DFT results

Crystal	Case	Theory	Remark	Stable defect charge at EF − EV = 0, with EV that of a-Si₃N₄ [e]	q(EF = E_CBM), a-Si₃N₄ [e]
regular Si atom (as a self-trapping site) near the interface of SiO2 on Si3N4	a-Si₃N₄ side, 2.4 Å from interface 1, site with 4 N nearest neighbors	DFT (r2SCAN)	one site in one model; shallow levels aren't counted	0.00	-1